Relaxed structures from a DFT study of interstitial Li at the Si core of the basal 30° Shockley partial in SiC (P63mc)

They can include metastable forms and reference structures, such as a clean host or a free molecule. Learned potentials proposed many of the starting structures, and made any amorphous part.

The defect in the perfect supercell (C448LiSi448, charge +1), relaxed in r2SCAN:
897
Lattice="18.6574 -20.1532 -1.5388 18.6574 20.1532 1.5388 0 0 12.3107" pbc="T T T"
Si 3.509 -2.578 -0.075
Si 17.764 -17.632 0
C 17.769 -15.739 0
Si 15.99 -15.115 0
Si 21.321 -15.111 0
C 15.992 -13.227 0
C 21.323 -13.226 0
Si 14.215 -12.596 0
Si 19.545 -12.594 0
Si 24.877 -12.593 0
C 14.216 -10.702 0
C 19.546 -10.701 0
C 24.876 -10.701 0
Si 10.663 -10.081 0
Si 15.993 -10.077 0
Si 21.323 -10.076 0
Si 26.653 -10.076 0
C 10.664 -8.191 -0.001
C 15.993 -8.189 0
C 21.323 -8.188 0
C 26.653 -8.189 0
Si 7.109 -7.564 -0.001
Si 12.442 -7.56 0
Si 17.77 -7.558 0
Si 23.1 -7.557 0
Si 28.429 -7.557 0
C 7.109 -5.664 0.001
C 12.442 -5.665 0
C 17.77 -5.663 0
C 23.1 -5.663 0
C 28.43 -5.663 0
Si 5.331 -5.05 0.001
Si 10.669 -5.044 -0.001
Si 15.995 -5.04 0
Si 21.323 -5.039 0
Si 26.652 -5.039 0
Si 31.981 -5.04 0
C 10.671 -3.153 -0.002
C 15.994 -3.151 0
C 21.323 -3.15 0
C 26.653 -3.15 0
C 31.982 -3.151 0
C 5.327 -3.143 0.006
Si 8.905 -2.522 -0.01
Si 14.22 -2.52 0
Si 19.547 -2.519 0
Si 24.876 -2.519 0
Si 30.204 -2.52 0
C 3.552 -0.632 -0.002
C 8.885 -0.627 0
C 14.216 -0.625 0
C 19.546 -0.625 0
C 24.876 -0.625 0
C 30.206 -0.625 0
C 35.532 -0.626 -0.001
Si 10.668 0 0
Si 15.995 -0.001 0
Si 21.323 -0.001 0
Si 26.652 -0.001 0
Si 31.98 -0.001 0
C 18.655 -18.265 1.54
Si 20.426 -17.624 1.545
C 15.103 -15.74 1.539
C 20.433 -15.736 1.54
Si 18.654 -15.112 1.54
C 13.327 -13.228 1.539
C 18.657 -13.226 1.539
C 23.988 -13.226 1.539
Si 16.879 -12.595 1.539
Si 22.211 -12.593 1.539
C 11.551 -10.702 1.539
C 16.881 -10.701 1.539
C 22.211 -10.701 1.539
Si 13.328 -10.079 1.539
Si 18.657 -10.076 1.539
Si 23.988 -10.076 1.539
C 7.998 -8.189 1.539
C 13.328 -8.19 1.539
C 18.658 -8.189 1.539
C 23.988 -8.188 1.539
C 29.318 -8.189 1.539
Si 9.779 -7.566 1.539
Si 15.106 -7.559 1.539
Si 20.435 -7.557 1.539
Si 25.765 -7.557 1.539
C 9.783 -5.671 1.539
C 15.106 -5.664 1.539
C 20.435 -5.663 1.539
C 25.765 -5.663 1.539
C 31.094 -5.664 1.539
Si 8.012 -5.064 1.539
Si 13.331 -5.041 1.539
Si 18.659 -5.039 1.539
Si 23.988 -5.039 1.539
Si 29.317 -5.039 1.539
C 8.042 -3.172 1.539
C 13.331 -3.152 1.539
C 18.659 -3.151 1.539
C 23.988 -3.15 1.539
C 29.318 -3.151 1.539
Si 6.308 -2.578 1.539
Si 11.558 -2.521 1.539
Si 16.883 -2.52 1.539
Si 22.211 -2.519 1.539
Si 27.54 -2.519 1.539
Si 32.868 -2.52 1.539
Li 4.443 -1.408 1.539
C 0.869 -0.623 1.539
C 6.222 -0.632 1.539
C 11.552 -0.626 1.539
C 16.881 -0.625 1.539
C 22.211 -0.625 1.539
C 27.541 -0.625 1.539
C 32.87 -0.625 1.539
Si 2.607 0.039 1.539
Si 8.008 0.003 1.539
Si 13.331 -0.001 1.539
Si 18.659 -0.001 1.539
Si 23.988 -0.001 1.539
Si 29.317 -0.001 1.539
Si 34.643 0 1.539
C 2.66 1.901 1.539
C 7.995 1.887 1.539
C 13.327 1.887 1.539
C 18.658 1.888 1.539
C 23.988 1.888 1.539
C 29.318 1.888 1.539
C 34.648 1.887 1.539
Si 4.442 2.527 1.539
Si 9.778 2.521 1.539
Si 15.106 2.519 1.539
Si 20.435 2.518 1.539
Si 25.765 2.518 1.539
Si 31.094 2.519 1.539
C 4.442 4.415 1.539
C 9.773 4.413 1.539
C 15.104 4.413 1.539
C 20.434 4.413 1.539
C 25.765 4.414 1.539
C 31.096 4.413 1.539
Si 7.999 5.043 1.539
Si 13.328 5.038 1.539
Si 18.658 5.036 1.539
Si 23.988 5.036 1.539
Si 29.318 5.037 1.539
C 7.996 6.928 1.539
C 13.326 6.926 1.539
C 18.657 6.925 1.539
C 23.988 6.926 1.539
C 29.319 6.926 1.539
Si 11.55 7.558 1.539
Si 16.88 7.556 1.539
Si 22.211 7.555 1.539
Si 27.542 7.555 1.539
C 11.549 9.452 1.539
C 16.88 9.451 1.539
C 22.211 9.451 1.539
C 27.543 9.451 1.539
Si 13.326 10.075 1.539
Si 18.656 10.072 1.539
Si 23.988 10.071 1.539
C 13.326 11.964 1.539
C 18.656 11.963 1.539
C 23.988 11.964 1.539
Si 15.101 12.594 1.539
Si 20.432 12.589 1.539
C 15.102 14.489 1.539
C 20.433 14.489 1.538
Si 18.652 15.109 1.539
C 18.656 17.002 1.538
Si 16.873 17.633 1.539
Si 17.764 -17.632 3.079
C 17.768 -15.739 3.078
Si 15.99 -15.115 3.078
Si 21.321 -15.11 3.079
C 15.992 -13.227 3.078
C 21.322 -13.225 3.078
Si 14.215 -12.596 3.078
Si 19.545 -12.594 3.078
Si 24.877 -12.593 3.078
C 14.216 -10.702 3.078
C 19.546 -10.701 3.078
C 24.876 -10.701 3.078
Si 10.663 -10.081 3.079
Si 15.993 -10.078 3.078
Si 21.323 -10.076 3.078
Si 26.653 -10.076 3.078
C 10.664 -8.191 3.079
C 15.993 -8.189 3.078
C 21.323 -8.188 3.078
C 26.653 -8.188 3.078
Si 7.109 -7.564 3.079
Si 12.442 -7.56 3.078
Si 17.77 -7.558 3.078
Si 23.1 -7.557 3.078
Si 28.429 -7.557 3.078
C 7.109 -5.664 3.078
C 12.442 -5.665 3.078
C 17.77 -5.663 3.078
C 23.1 -5.663 3.078
C 28.43 -5.663 3.078
Si 5.331 -5.05 3.077
Si 10.669 -5.044 3.08
Si 15.995 -5.04 3.078
Si 21.323 -5.039 3.078
Si 26.652 -5.039 3.078
Si 31.981 -5.04 3.078
C 10.671 -3.153 3.08
C 15.994 -3.151 3.078
C 21.323 -3.15 3.078
C 26.653 -3.15 3.078
C 31.982 -3.151 3.078
C 5.327 -3.143 3.072
Si 8.905 -2.522 3.089
Si 14.22 -2.52 3.078
Si 19.547 -2.519 3.078
Si 24.876 -2.519 3.078
Si 30.204 -2.52 3.078
C 3.552 -0.632 3.08
C 8.885 -0.627 3.078
C 14.216 -0.625 3.078
C 19.546 -0.625 3.078
C 24.876 -0.624 3.078
C 30.206 -0.625 3.078
C 35.532 -0.626 3.079
Si 5.36 0.039 3.127
Si 10.668 0 3.078
Si 15.995 -0.001 3.078
Si 21.323 -0.001 3.078
Si 26.652 -0.001 3.078
Si 31.98 -0.001 3.078
Si 37.3 0.003 3.084
C 5.333 1.902 3.082
C 10.662 1.887 3.078
C 15.992 1.887 3.078
C 21.323 1.888 3.078
C 26.653 1.888 3.078
C 31.983 1.887 3.078
Si 7.117 2.529 3.08
Si 12.442 2.52 3.078
Si 17.77 2.518 3.078
Si 23.1 2.518 3.078
Si 28.429 2.519 3.078
Si 33.758 2.52 3.078
C 7.109 4.417 3.078
C 12.438 4.413 3.078
C 17.769 4.413 3.078
C 23.1 4.414 3.078
C 28.43 4.413 3.078
Si 5.332 5.042 3.079
Si 10.663 5.039 3.078
Si 15.993 5.037 3.078
Si 21.323 5.036 3.078
Si 26.653 5.036 3.078
Si 31.983 5.037 3.078
C 10.661 6.926 3.078
C 15.992 6.925 3.078
C 21.323 6.926 3.078
C 26.654 6.926 3.078
Si 8.885 7.559 3.078
Si 14.215 7.557 3.078
Si 19.546 7.555 3.078
Si 24.877 7.555 3.078
Si 30.207 7.556 3.078
C 8.884 9.452 3.078
C 14.214 9.451 3.078
C 19.545 9.451 3.078
C 24.877 9.451 3.078
Si 10.661 10.076 3.078
Si 15.991 10.074 3.078
Si 21.322 10.071 3.078
Si 26.655 10.072 3.078
C 15.991 11.963 3.078
C 21.322 11.963 3.078
Si 12.437 12.595 3.078
Si 17.766 12.592 3.078
Si 23.099 12.588 3.078
C 17.767 14.489 3.078
C 23.099 14.488 3.078
Si 15.988 15.112 3.078
Si 21.322 15.103 3.078
C 15.99 17.002 3.078
C 21.328 17.01 3.078
Si 19.535 17.634 3.078
Si 3.509 -2.578 3.152
C 18.656 -18.266 4.617
Si 20.431 -17.632 4.618
C 15.103 -15.74 4.617
C 20.434 -15.74 4.617
Si 18.655 -15.114 4.617
C 13.327 -13.228 4.617
C 18.657 -13.227 4.617
C 23.988 -13.226 4.617
Si 16.88 -12.595 4.617
Si 22.211 -12.593 4.617
C 11.551 -10.702 4.617
C 16.881 -10.701 4.617
C 22.211 -10.701 4.617
Si 13.328 -10.079 4.617
Si 18.657 -10.076 4.617
Si 23.988 -10.076 4.617
C 7.997 -8.19 4.617
C 13.328 -8.19 4.617
C 18.658 -8.189 4.617
C 23.988 -8.188 4.617
C 29.318 -8.189 4.616
Si 9.775 -7.561 4.617
Si 15.106 -7.558 4.617
Si 20.435 -7.557 4.617
Si 25.765 -7.557 4.617
C 9.774 -5.664 4.617
C 15.106 -5.664 4.617
C 20.435 -5.663 4.617
C 25.765 -5.663 4.617
C 31.094 -5.664 4.616
Si 8 -5.044 4.619
Si 13.331 -5.041 4.617
Si 18.659 -5.039 4.617
Si 23.988 -5.039 4.617
Si 29.317 -5.039 4.616
C 7.998 -3.151 4.616
C 13.331 -3.152 4.618
C 18.659 -3.151 4.617
C 23.988 -3.15 4.617
C 29.317 -3.151 4.616
Si 6.225 -2.519 4.622
Si 11.558 -2.521 4.619
Si 16.883 -2.52 4.617
Si 22.212 -2.519 4.617
Si 27.54 -2.519 4.617
Si 32.867 -2.52 4.617
C 0.887 -0.627 4.616
C 6.229 -0.623 4.631
C 11.552 -0.626 4.617
C 16.881 -0.625 4.617
C 22.211 -0.625 4.617
C 27.541 -0.625 4.617
C 32.87 -0.625 4.617
Si 2.659 0.003 4.623
Si 8.009 0.003 4.623
Si 13.331 -0.001 4.617
Si 18.659 -0.001 4.617
Si 23.988 -0.001 4.617
Si 29.317 -0.001 4.617
Si 34.643 0 4.618
C 2.665 1.887 4.615
C 7.998 1.889 4.617
C 13.327 1.887 4.617
C 18.658 1.888 4.617
C 23.988 1.888 4.617
C 29.318 1.888 4.617
C 34.648 1.887 4.617
Si 4.439 2.53 4.624
Si 9.778 2.522 4.618
Si 15.106 2.519 4.617
Si 20.435 2.518 4.617
Si 25.765 2.518 4.617
Si 31.094 2.519 4.617
C 4.441 4.417 4.618
C 9.773 4.414 4.617
C 15.104 4.413 4.617
C 20.434 4.413 4.617
C 25.765 4.414 4.617
C 31.096 4.413 4.617
Si 7.999 5.042 4.618
Si 13.328 5.038 4.617
Si 18.658 5.036 4.617
Si 23.988 5.036 4.617
Si 29.318 5.037 4.617
C 7.996 6.927 4.617
C 13.326 6.926 4.617
C 18.657 6.925 4.617
C 23.988 6.926 4.617
C 29.319 6.926 4.617
Si 11.55 7.558 4.617
Si 16.88 7.556 4.617
Si 22.211 7.555 4.617
Si 27.542 7.555 4.617
C 11.549 9.452 4.617
C 16.88 9.451 4.617
C 22.211 9.451 4.617
C 27.543 9.451 4.617
Si 13.326 10.075 4.617
Si 18.656 10.072 4.617
Si 23.988 10.071 4.617
C 13.326 11.964 4.617
C 18.656 11.963 4.617
C 23.988 11.964 4.617
Si 15.101 12.594 4.617
Si 20.432 12.589 4.616
C 15.102 14.489 4.616
C 20.433 14.489 4.617
Si 18.652 15.109 4.617
C 18.656 17.002 4.617
Si 16.873 17.633 4.617
Si 17.765 -17.633 6.155
C 17.769 -15.74 6.155
Si 15.99 -15.115 6.155
Si 21.322 -15.113 6.155
C 15.992 -13.227 6.155
C 21.322 -13.227 6.156
Si 14.215 -12.596 6.156
Si 19.545 -12.594 6.155
Si 24.877 -12.593 6.155
C 14.216 -10.702 6.156
C 19.546 -10.701 6.155
C 24.876 -10.7 6.155
Si 10.663 -10.08 6.156
Si 15.993 -10.078 6.156
Si 21.323 -10.076 6.155
Si 26.653 -10.076 6.155
C 10.662 -8.19 6.156
C 15.993 -8.189 6.156
C 21.323 -8.188 6.155
C 26.653 -8.188 6.155
Si 7.109 -7.561 6.156
Si 12.441 -7.56 6.156
Si 17.77 -7.558 6.156
Si 23.1 -7.557 6.155
Si 28.429 -7.557 6.155
C 7.108 -5.664 6.155
C 12.44 -5.664 6.156
C 17.77 -5.663 6.156
C 23.1 -5.663 6.155
C 28.43 -5.663 6.155
Si 5.332 -5.044 6.157
Si 10.665 -5.042 6.156
Si 15.995 -5.04 6.156
Si 21.323 -5.039 6.155
Si 26.652 -5.039 6.155
Si 31.981 -5.04 6.155
C 5.329 -3.152 6.155
C 10.664 -3.152 6.156
C 15.994 -3.151 6.156
C 21.323 -3.15 6.155
C 26.653 -3.15 6.155
C 31.982 -3.151 6.155
Si 3.554 -2.522 6.171
Si 8.89 -2.52 6.158
Si 14.22 -2.52 6.156
Si 19.547 -2.519 6.155
Si 24.876 -2.519 6.155
Si 30.204 -2.52 6.155
C 3.554 -0.628 6.155
C 8.889 -0.626 6.158
C 14.217 -0.625 6.155
C 19.546 -0.625 6.155
C 24.876 -0.625 6.155
C 30.206 -0.625 6.155
C 35.536 -0.626 6.155
Si 5.331 0.003 6.165
Si 10.668 0 6.157
Si 15.995 -0.001 6.155
Si 21.323 -0.001 6.155
Si 26.652 -0.001 6.155
Si 31.98 -0.001 6.156
Si 37.309 0 6.157
C 5.33 1.889 6.157
C 10.663 1.887 6.156
C 15.993 1.887 6.155
C 21.323 1.888 6.155
C 26.653 1.888 6.155
C 31.983 1.887 6.155
Si 7.11 2.523 6.157
Si 12.441 2.52 6.156
Si 17.77 2.518 6.155
Si 23.1 2.518 6.155
Si 28.429 2.519 6.155
Si 33.758 2.519 6.156
C 7.107 4.414 6.155
C 12.438 4.413 6.156
C 17.769 4.413 6.155
C 23.1 4.414 6.155
C 28.43 4.413 6.155
Si 5.332 5.042 6.157
Si 10.663 5.039 6.156
Si 15.993 5.037 6.155
Si 21.323 5.036 6.155
Si 26.653 5.036 6.155
Si 31.983 5.037 6.155
C 10.661 6.926 6.155
C 15.992 6.925 6.155
C 21.323 6.925 6.155
C 26.654 6.926 6.155
Si 8.885 7.559 6.156
Si 14.215 7.556 6.155
Si 19.546 7.555 6.155
Si 24.877 7.555 6.155
Si 30.207 7.556 6.156
C 8.884 9.452 6.155
C 14.214 9.451 6.155
C 19.545 9.451 6.155
C 24.877 9.451 6.155
Si 10.661 10.076 6.155
Si 15.991 10.074 6.155
Si 21.322 10.071 6.155
Si 26.655 10.072 6.156
C 15.991 11.963 6.155
C 21.322 11.963 6.156
Si 12.437 12.595 6.155
Si 17.766 12.591 6.155
Si 23.1 12.589 6.156
C 17.767 14.488 6.155
C 23.098 14.489 6.156
Si 15.988 15.112 6.155
Si 21.314 15.088 6.166
C 15.989 17.001 6.155
C 21.299 16.98 6.192
Si 19.525 17.631 6.164
C 18.656 -18.266 7.694
Si 20.43 -17.632 7.693
C 15.103 -15.74 7.694
C 20.434 -15.74 7.694
Si 18.655 -15.114 7.694
C 13.327 -13.228 7.694
C 18.657 -13.227 7.694
C 23.988 -13.226 7.694
Si 16.88 -12.595 7.694
Si 22.211 -12.593 7.694
C 11.551 -10.702 7.694
C 16.881 -10.702 7.694
C 22.211 -10.701 7.694
Si 13.328 -10.079 7.694
Si 18.657 -10.076 7.694
Si 23.988 -10.075 7.694
C 7.997 -8.189 7.694
C 13.328 -8.19 7.694
C 18.658 -8.189 7.694
C 23.988 -8.188 7.694
C 29.318 -8.189 7.694
Si 9.775 -7.56 7.694
Si 15.105 -7.558 7.694
Si 20.435 -7.557 7.694
Si 25.765 -7.557 7.694
C 9.774 -5.664 7.694
C 15.105 -5.664 7.694
C 20.435 -5.663 7.694
C 25.765 -5.663 7.694
C 31.094 -5.664 7.694
Si 7.999 -5.043 7.694
Si 13.33 -5.04 7.694
Si 18.659 -5.039 7.694
Si 23.988 -5.039 7.694
Si 29.317 -5.039 7.694
C 7.997 -3.151 7.694
C 13.329 -3.151 7.694
C 18.659 -3.151 7.694
C 23.988 -3.15 7.694
C 29.317 -3.151 7.694
Si 6.223 -2.521 7.694
Si 11.555 -2.52 7.694
Si 16.883 -2.52 7.694
Si 22.212 -2.519 7.694
Si 27.54 -2.519 7.694
Si 32.866 -2.52 7.694
C 0.887 -0.626 7.694
C 6.221 -0.626 7.694
C 11.553 -0.626 7.694
C 16.881 -0.625 7.694
C 22.211 -0.625 7.694
C 27.541 -0.625 7.694
C 32.871 -0.625 7.694
Si 2.66 0.001 7.694
Si 8.001 0.001 7.694
Si 13.331 -0.001 7.694
Si 18.659 -0.001 7.694
Si 23.988 -0.001 7.694
Si 29.316 -0.001 7.694
Si 34.645 -0.001 7.694
C 2.665 1.887 7.694
C 7.997 1.888 7.694
C 13.328 1.887 7.694
C 18.658 1.888 7.694
C 23.988 1.888 7.694
C 29.318 1.888 7.694
C 34.648 1.887 7.694
Si 4.441 2.524 7.694
Si 9.776 2.521 7.694
Si 15.106 2.519 7.694
Si 20.435 2.518 7.694
Si 25.765 2.518 7.694
Si 31.093 2.519 7.694
C 4.442 4.415 7.694
C 9.773 4.414 7.694
C 15.104 4.413 7.694
C 20.434 4.413 7.694
C 25.765 4.413 7.694
C 31.095 4.413 7.694
Si 7.998 5.04 7.694
Si 13.328 5.038 7.694
Si 18.658 5.036 7.694
Si 23.988 5.036 7.694
Si 29.318 5.037 7.694
C 7.996 6.927 7.694
C 13.326 6.926 7.694
C 18.657 6.925 7.694
C 23.988 6.926 7.694
C 29.319 6.926 7.694
Si 11.55 7.558 7.694
Si 16.88 7.555 7.694
Si 22.211 7.554 7.694
Si 27.542 7.555 7.694
C 11.549 9.452 7.694
C 16.879 9.45 7.694
C 22.211 9.45 7.694
C 27.543 9.451 7.694
Si 13.326 10.075 7.694
Si 18.655 10.071 7.694
Si 23.988 10.072 7.694
C 13.325 11.964 7.694
C 18.655 11.961 7.694
C 23.988 11.963 7.694
Si 15.101 12.593 7.694
Si 20.43 12.585 7.697
C 15.101 14.489 7.694
C 20.428 14.48 7.699
Si 18.65 15.108 7.696
C 18.649 16.999 7.698
Si 16.871 17.632 7.696
Si 17.764 -17.632 9.231
C 17.768 -15.739 9.233
Si 15.99 -15.115 9.233
Si 21.321 -15.11 9.232
C 15.992 -13.227 9.233
C 21.322 -13.225 9.233
Si 14.215 -12.596 9.233
Si 19.545 -12.594 9.233
Si 24.877 -12.593 9.233
C 14.216 -10.702 9.233
C 19.546 -10.701 9.233
C 24.876 -10.701 9.233
Si 10.663 -10.08 9.233
Si 15.993 -10.077 9.233
Si 21.323 -10.076 9.233
Si 26.653 -10.076 9.233
C 10.662 -8.19 9.233
C 15.993 -8.189 9.233
C 21.323 -8.188 9.233
C 26.653 -8.188 9.233
Si 7.109 -7.561 9.233
Si 12.44 -7.559 9.233
Si 17.77 -7.558 9.233
Si 23.1 -7.557 9.233
Si 28.429 -7.557 9.233
C 7.108 -5.664 9.233
C 12.44 -5.664 9.233
C 17.77 -5.663 9.233
C 23.1 -5.663 9.233
C 28.43 -5.663 9.233
Si 5.332 -5.044 9.232
Si 10.665 -5.042 9.233
Si 15.995 -5.04 9.233
Si 21.323 -5.039 9.233
Si 26.652 -5.039 9.233
Si 31.981 -5.04 9.233
C 5.329 -3.152 9.234
C 10.664 -3.152 9.233
C 15.994 -3.151 9.233
C 21.323 -3.15 9.233
C 26.653 -3.15 9.233
C 31.981 -3.151 9.233
Si 3.554 -2.522 9.218
Si 8.89 -2.52 9.231
Si 14.22 -2.52 9.232
Si 19.547 -2.519 9.233
Si 24.876 -2.519 9.233
Si 30.204 -2.52 9.233
C 3.554 -0.628 9.234
C 8.889 -0.626 9.231
C 14.217 -0.625 9.233
C 19.546 -0.625 9.233
C 24.876 -0.625 9.233
C 30.206 -0.625 9.233
C 35.536 -0.626 9.233
Si 5.331 0.003 9.224
Si 10.668 0 9.232
Si 15.995 -0.001 9.233
Si 21.323 -0.001 9.233
Si 26.652 -0.001 9.233
Si 31.98 -0.001 9.233
Si 37.309 0 9.231
C 5.33 1.889 9.232
C 10.663 1.887 9.233
C 15.993 1.887 9.233
C 21.323 1.888 9.233
C 26.653 1.888 9.233
C 31.983 1.887 9.233
Si 7.11 2.523 9.232
Si 12.441 2.52 9.233
Si 17.77 2.518 9.233
Si 23.1 2.518 9.233
Si 28.429 2.519 9.233
Si 33.758 2.52 9.233
C 7.107 4.414 9.233
C 12.438 4.413 9.233
C 17.769 4.413 9.233
C 23.1 4.413 9.233
C 28.43 4.413 9.233
Si 5.332 5.042 9.232
Si 10.663 5.039 9.233
Si 15.993 5.036 9.233
Si 21.323 5.036 9.233
Si 26.653 5.036 9.233
Si 31.983 5.037 9.233
C 10.661 6.926 9.233
C 15.991 6.925 9.233
C 21.323 6.925 9.233
C 26.654 6.926 9.233
Si 8.885 7.559 9.233
Si 14.215 7.556 9.233
Si 19.546 7.554 9.233
Si 24.877 7.555 9.233
Si 30.207 7.556 9.233
C 19.545 9.45 9.233
C 8.884 9.452 9.233
C 14.214 9.451 9.233
C 24.877 9.451 9.233
Si 10.661 10.076 9.233
Si 15.99 10.073 9.233
Si 21.322 10.069 9.233
Si 26.654 10.073 9.233
C 15.99 11.962 9.233
C 21.323 11.96 9.233
Si 12.437 12.595 9.233
Si 17.765 12.59 9.233
Si 23.099 12.59 9.233
C 17.764 14.487 9.233
C 23.098 14.488 9.233
Si 15.986 15.111 9.233
Si 21.32 15.105 9.233
C 15.986 17.001 9.233
C 21.317 16.997 9.233
Si 19.538 17.632 9.233
C 18.655 -18.265 10.771
Si 20.426 -17.624 10.766
C 15.103 -15.74 10.772
C 20.433 -15.736 10.771
Si 18.654 -15.112 10.772
C 13.327 -13.228 10.772
C 18.657 -13.226 10.772
C 23.988 -13.226 10.772
Si 16.879 -12.595 10.772
Si 22.211 -12.593 10.772
C 11.551 -10.702 10.772
C 16.881 -10.701 10.772
C 22.211 -10.701 10.772
Si 13.328 -10.079 10.772
Si 18.657 -10.076 10.772
Si 23.988 -10.075 10.772
C 7.997 -8.19 10.772
C 13.328 -8.19 10.772
C 18.658 -8.189 10.772
C 23.988 -8.188 10.772
C 29.318 -8.189 10.772
Si 9.775 -7.561 10.772
Si 15.106 -7.558 10.772
Si 20.435 -7.557 10.772
Si 25.765 -7.557 10.772
C 9.774 -5.664 10.772
C 15.106 -5.664 10.772
C 20.435 -5.663 10.772
C 25.765 -5.663 10.772
C 31.094 -5.664 10.772
Si 8 -5.044 10.77
Si 13.331 -5.041 10.771
Si 18.659 -5.039 10.772
Si 23.988 -5.039 10.772
Si 29.317 -5.039 10.772
C 7.998 -3.151 10.773
C 13.331 -3.152 10.771
C 18.659 -3.151 10.772
C 23.988 -3.15 10.772
C 29.317 -3.151 10.772
Si 6.225 -2.519 10.766
Si 11.558 -2.521 10.769
Si 16.883 -2.52 10.772
Si 22.212 -2.519 10.772
Si 27.54 -2.519 10.772
Si 32.867 -2.52 10.772
C 0.887 -0.628 10.772
C 6.229 -0.623 10.757
C 11.552 -0.626 10.772
C 16.881 -0.625 10.772
C 22.211 -0.625 10.772
C 27.541 -0.625 10.772
C 32.87 -0.625 10.771
Si 2.659 0.003 10.765
Si 8.009 0.003 10.766
Si 13.331 -0.001 10.772
Si 18.659 -0.001 10.772
Si 23.988 -0.001 10.772
Si 29.317 -0.001 10.772
Si 34.643 0 10.77
C 2.666 1.887 10.773
C 7.998 1.889 10.771
C 13.327 1.887 10.772
C 18.658 1.888 10.772
C 23.988 1.888 10.772
C 29.318 1.888 10.772
C 34.648 1.887 10.771
Si 4.439 2.53 10.764
Si 9.778 2.522 10.771
Si 15.106 2.519 10.772
Si 20.435 2.518 10.772
Si 25.765 2.518 10.772
Si 31.094 2.519 10.772
C 4.441 4.417 10.771
C 9.773 4.414 10.772
C 15.104 4.413 10.772
C 20.434 4.413 10.772
C 25.765 4.413 10.772
C 31.096 4.413 10.772
Si 7.999 5.042 10.771
Si 13.328 5.038 10.772
Si 18.658 5.036 10.772
Si 23.988 5.036 10.772
Si 29.318 5.037 10.772
C 7.996 6.927 10.772
C 13.326 6.926 10.772
C 18.657 6.925 10.772
C 23.988 6.926 10.772
C 29.319 6.926 10.772
Si 11.55 7.558 10.772
Si 16.88 7.555 10.772
Si 22.211 7.554 10.772
Si 27.542 7.555 10.772
C 11.549 9.452 10.772
C 16.879 9.45 10.772
C 22.211 9.45 10.772
C 27.543 9.451 10.772
Si 13.326 10.075 10.772
Si 18.655 10.071 10.772
Si 23.988 10.072 10.772
C 13.325 11.963 10.772
C 18.655 11.961 10.772
C 23.988 11.963 10.772
Si 15.101 12.593 10.772
Si 20.43 12.585 10.77
C 15.101 14.489 10.772
C 20.428 14.48 10.767
Si 18.65 15.108 10.77
C 18.649 16.999 10.768
Si 16.871 17.632 10.77
Si 5.36 0.039 12.262
Si 37.3 0.003 12.305
C 5.333 1.902 12.307
C 10.662 1.887 12.311
C 15.992 1.887 12.311
C 21.323 1.888 12.311
C 26.653 1.888 12.311
C 31.983 1.887 12.311
Si 7.117 2.529 12.309
Si 12.442 2.519 12.311
Si 17.77 2.518 12.311
Si 23.1 2.518 12.311
Si 28.429 2.519 12.311
Si 33.758 2.52 12.31
C 7.109 4.417 12.311
C 12.438 4.413 12.311
C 17.769 4.413 12.311
C 23.1 4.414 12.311
C 28.43 4.413 12.311
Si 5.332 5.042 12.31
Si 10.663 5.039 12.311
Si 15.993 5.037 12.311
Si 21.323 5.036 12.311
Si 26.653 5.036 12.311
Si 31.983 5.037 12.311
C 10.661 6.926 12.311
C 15.992 6.925 12.311
C 21.323 6.925 12.311
C 26.654 6.926 12.311
Si 8.885 7.559 12.31
Si 14.215 7.556 12.311
Si 19.546 7.555 12.311
Si 24.877 7.555 12.311
Si 30.207 7.556 12.311
C 8.884 9.452 12.311
C 14.214 9.451 12.311
C 19.545 9.451 12.311
C 24.877 9.451 12.311
Si 10.661 10.076 12.311
Si 15.991 10.074 12.311
Si 21.322 10.071 12.311
Si 26.655 10.072 12.311
C 15.991 11.963 12.311
C 21.322 11.963 12.31
Si 12.437 12.595 12.311
Si 17.766 12.591 12.311
Si 23.1 12.589 12.31
C 17.767 14.488 12.311
C 23.098 14.489 12.31
Si 15.988 15.112 12.311
Si 21.314 15.088 12.3
C 15.989 17.001 12.311
C 21.299 16.98 12.274
Si 19.525 17.631 12.302
